Simulation summary

Crystal; Case; Theory; Electron affinity [eV]; measured
indium monoantimonide; (110) surface, film thickness 9.4 Å; HSEsol; 3.77; electron affinity 4.59 eV (single crystal, (110) face, photoelectric threshold minus gap)
cotunnite-type barium dichloride; (010) surface, film thickness 9.3 Å; PBE+D3(BJ); 1.60; -
strontium monosulfide; slab model of the (001) surface, ≈9 Å thick, Sr → Ba substitution at the outermost Sr sites; LDA; 2.04; -
BiSb3Se6; neutral Se vacancy (site 1 of 6) in a sheet, 20-atom cell; LDA; 4.69; -